Ba3Pt2Zn2As4 (P-3m1)
functional: r2SCAN meta-GGA
volume: 25.2 Å³/atom